Q: What does PBE+rVV10L give for the trigonal Sn3SeTe2(11-20) surface [P-3m1] (8.7 Å film) (remark: doubtful: it includes the strain energy of another functional's geometry)?
A: The E_surf is 0.4 J m⁻².

Q: What does DFT-PBEsol give for the (11-20) surface of CoNiSi4 [R-3m] (7.6 Å film) (remark: doubtful)?
A: The mean density of states in a window of roughly ±0.2 eV centred on EF is 0.406 states/eV per atom.